Simulation summary

Li2Pt (space group P6/mmm), (11-20) surface, 8.3 Å film by PET-MAD-S 1.6 (machine-learned potential) -> surface formation energy 0.90 J/m²
rock-salt ScN (space group Fm-3m), (110) surface, 4.7 Å film by PBEsol -> surface formation energy 3.27 J/m²
Co2NiSi6 (space group P-3m1), (11-20) surface, 3.8 Å film by PBE -> surface formation energy 1.50 J/m²
hexagonal Na6SiTe (space group P-6m2), (11-20) surface, 10.6 Å film by PBE -> surface formation energy 0.22 J/m²
trigonal MnNiTe2 (space group P-3m1), (10-10) surface, 10.5 Å film by WC (remark: doubtful: it includes the strain energy of another functional's geometry) -> surface formation energy 0.70 J/m²
cubic NaH (space group Fm-3m), (001) surface, 16.8 Å film by PBEsol -> surface formation energy 0.23 J/m²
ZrCuSiP (space group P4/nmm), (100) surface, 7.1 Å film by WC -> surface formation energy 2.11 J/m²
monoclinic Mg2Ge3O8 (space group C2/m), (100) surface, 14.6 Å film by PBE+D3(BJ) (remark: doubtful: it includes the strain energy of another functional's geometry) -> surface formation energy 1.26 J/m²
trigonal Cd3SeTe2 (space group P3m1), (11-20) surface, 4.5 Å film by PW91 (remark: doubtful: it includes the strain energy of another functional's geometry) -> surface formation energy 0.15 J/m²
tetragonal HfCoNiSi2 (space group P4/nmm), (100) surface, 5.5 Å film by PET-OMat-S (machine-learned potential) -> surface formation energy 2.25 J/m²
trigonal Al2NP (space group P3m1), (11-20) surface, 8.7 Å film by revPBE+D3(BJ) (remark: doubtful: it includes the strain energy of another functional's geometry) -> surface formation energy 0.84 J/m²
orthorhombic BaBiO2Cl (space group Cmcm), (100) surface, 11.6 Å film by PBE (remark: doubtful: it includes the strain energy of another functional's geometry) -> surface formation energy 0.86 J/m²
trigonal ordered HgS0.5Te0.5 (space group P3m1), (11-20) surface, 6.6 Å film by PBEsol -> surface formation energy 0.14 J/m²
anhydrite (CaSO4) (space group Cmcm), (100) surface, 3.5 Å film by PBEsol -> surface formation energy 0.36 J/m²
tetragonal Zr2Al (space group I4/mcm), (101) surface, 16.9 Å film by PBE -> surface formation energy 1.64 J/m²
hexagonal TiPdGe (space group P-62m), (10-10) surface, 15.1 Å film by PBEsol -> surface formation energy 2.04 J/m²
orthorhombic TiNbO4 (space group Cmmm), (100) surface, 16.6 Å film by PBEsol -> surface formation energy 0.86 J/m²
orthorhombic HfNiGe2 (space group Pmn21), (100) surface, 7.8 Å film by PET-OMat-S (machine-learned potential) -> surface formation energy 1.19 J/m²
MgZr2TiBi2 (space group Immm), (100) surface, 4.2 Å film by PET-MAD-S 1.6 (machine-learned potential) -> surface formation energy 1.08 J/m²
trigonal GaAl2PAs2 (space group P3m1), (11-20) surface, 7.9 Å film by PBEsol -> surface formation energy 0.80 J/m²
cubic AlN (space group F-43m), (110) surface, 13.8 Å film by PET-OMat-S (machine-learned potential) -> surface formation energy 2.30 J/m²
trigonal ordered Ge0.5SiSn0.5C (space group P3m1), (11-20) surface, 5.2 Å film by MACE-MPA-0 (machine-learned potential) -> surface formation energy 0.93 J/m²
tetragonal ordered Sc0.5Al0.5N (space group P4/mmm), (110) surface, 8.5 Å film by PBE (remark: doubtful: it includes the strain energy of another functional's geometry) -> surface formation energy 0.88 J/m²
orthorhombic ordered Hf0.5Ti0.5Si (space group Pmn21), (100) surface, 3.7 Å film by PET-OMat-S (machine-learned potential) -> surface formation energy 1.89 J/m²
trigonal GeSiCSn (space group P3m1), (11-20) surface, 7.4 Å film by r2SCAN (remark: doubtful: it includes the strain energy of another functional's geometry) -> surface formation energy 0.95 J/m²
CdHgZnTe3 (space group Cm), (010) surface, 9.2 Å film by Stillinger-Weber (force field) -> surface formation energy 0.56 J/m²
orthorhombic RhWO2S2 (space group Cmmm), (010) surface, 8.0 Å film by PBEsol -> surface formation energy 0.73 J/m²
orthorhombic BaSi (space group Cmcm), (100) surface, 10.1 Å film by PBE+D3 (remark: doubtful: it includes the strain energy of another functional's geometry) -> surface formation energy 0.87 J/m²
cubic KF (space group Fm-3m), (110) surface, 3.8 Å film by SevenNet-0 (machine-learned potential) -> surface formation energy 0.37 J/m²
trigonal Cd2AsBr (space group P3m1), (11-20) surface, 4.4 Å film by PBEsol+D3(BJ) (remark: doubtful: it includes the strain energy of another functional's geometry) -> surface formation energy 0.32 J/m²
hexagonal Mo3TlTe3 (space group P63/m), (10-10) surface, 8.4 Å film by PBE -> surface formation energy 0.08 J/m²
Ru (space group Fm-3m), (111) surface, 4.3 Å film by PBEsol -> surface formation energy 2.64 J/m²